Within PBEsol, the (010) surface plane of orthorhombic palladium disulfide in Pbca (8.4 Å film) is found to have an electron affinity (EA) of 4.9 eV.
A neutral vacancy on the Ga sublattice in ordered CuAl0.5Ga0.5S2 in P-3m1 (32-atom cell, from the pure elements) was studied in PBE, where its formation enthalpy equals 3.8 eV.
The (10-10) surface of AuCuGe2 in P-3m1 (3.4 Å film) was studied in PBE, where its work function Φ equals 4.5 eV.
The (100) surface plane of Ga2AlSb3 in Imm2 (8.7 Å film) was studied in r2SCAN, where its average distance from each atom to its closest neighbor equals 2.649 Å, its film thickness t from the outermost nuclear positions equals 7.144 Å and its minimum atomic pair distance r_min equals 2.631 Å.